compound	symmetry	system	method	remark	result
gaseous B(NH2)3⁺	-	doublet, cation of: triaminoborane	ωB97X-D3(BJ)	-	shortest B–N bond length (central atom to ligand) 1.390 Å; largest B–N separation between centre and ligand 1.450 Å; smallest ∠(N–B–N) 111 deg; max. bond angle N-B-N 125 deg
BN	F-43m	in tension along [110], other stresses relaxed	DFT-r2SCAN	past the first instability in r2SCAN	minimum B–N distance at maximum stress among atoms that are neighbors in the unstrained crystal 1.51 Å; maximum B–N bond length at peak stress (bonds as defined in the unstrained crystal) 1.82 Å
TaN	P-6m2	B interstitial defect, most stable site, B takes a site of N and pushes that atom out, B next to 1 N, host N displaced off the lattice sites	DFT-r2SCAN	-	minimum B-N distance 1.53 Å; B offset from the closest perfect-lattice N position (a vacancy) 0.19 Å
gaseous [B(NHMe)3]2	-	-	PBE0-D3(BJ)	-	shortest centre–ligand B–N bond length 1.427 Å; longest center-to-ligand B-N distance 1.437 Å; IAO net atomic charge on the central boron atom 0.40 e; QTAIM atomic charge q(B) at the central atom 2.25 e; M–M distance, where M is the central atom 3.678 Å
gaseous B(NMe2)2(OH)	-	-	PBE0-D3(BJ)	-	shortest centre–ligand B–N bond length 1.421 Å; longest center-to-ligand B-N distance 1.432 Å; d(B-O), centre to ligand 1.388 Å; IAO net atomic charge on the central boron atom 0.49 e; QTAIM atomic charge q(B) at the central atom 2.29 e